First-principles data

[DFT-HSE06] lanthanum scandium indium oxide La4Sc3InO12 in P-1, no. 2, same cell size and shape as La4InGa3O12: computed energy gap = 6.08 eV